[r2SCAN] Pd2P in Fm-3m: absorptive part of the interband relative permittivity at 0.5 eV = 27, absorptive part of the interband relative permittivity at 0.75 eV = 30, absorptive part of the interband relative permittivity at 1 eV = 17, absorptive part of the interband relative permittivity at 1.25 eV = 9.1, absorptive part of the interband relative permittivity at 1.5 eV = 6.8, absorptive part of the interband relative permittivity at 2 eV = 6.2
[r2SCAN] Ga2AgSc2 in C2/m: absorptive part of the interband relative permittivity at 3 eV = 9.9, absorptive part of the interband relative permittivity at 5 eV = 11
[r2SCAN] ZnZr3 in Pmma: absorptive part of the interband relative permittivity at 3 eV = 16, absorptive part of the interband relative permittivity at 5 eV = 8.5
[r2SCAN] dhcp gadolinium: absorptive part of the interband relative permittivity at 0.5 eV = 37, absorptive part of the interband relative permittivity at 0.75 eV = 34, absorptive part of the interband relative permittivity at 1 eV = 22, absorptive part of the interband relative permittivity at 1.25 eV = 25, absorptive part of the interband relative permittivity at 1.5 eV = 21, absorptive part of the interband relative permittivity at 2 eV = 16
[r2SCAN] Ti8PtCu3 in P4/mmm: absorptive part of the interband relative permittivity at 0.5 eV = 61, absorptive part of the interband relative permittivity at 0.75 eV = 59, absorptive part of the interband relative permittivity at 1 eV = 38, absorptive part of the interband relative permittivity at 1.25 eV = 36, absorptive part of the interband relative permittivity at 1.5 eV = 32, absorptive part of the interband relative permittivity at 2 eV = 30
[r2SCAN+rVV10] AuGe4Te5 in I4/mmm: absorptive part of the interband relative permittivity at 3 eV = 11, absorptive part of the interband relative permittivity at 5 eV = 2.2
[r2SCAN] Cu3MnZr4 in P4/mmm: absorptive part of the interband relative permittivity at 0.5 eV = 76, absorptive part of the interband relative permittivity at 0.75 eV = 56, absorptive part of the interband relative permittivity at 1 eV = 34, absorptive part of the interband relative permittivity at 1.25 eV = 22, absorptive part of the interband relative permittivity at 1.5 eV = 17, absorptive part of the interband relative permittivity at 2 eV = 14
[r2SCAN] Rh3Mg2Te in P-3m1: absorptive part of the interband relative permittivity at 0.5 eV = 41, absorptive part of the interband relative permittivity at 0.75 eV = 36, absorptive part of the interband relative permittivity at 1 eV = 30, absorptive part of the interband relative permittivity at 1.25 eV = 28, absorptive part of the interband relative permittivity at 1.5 eV = 25, absorptive part of the interband relative permittivity at 2 eV = 19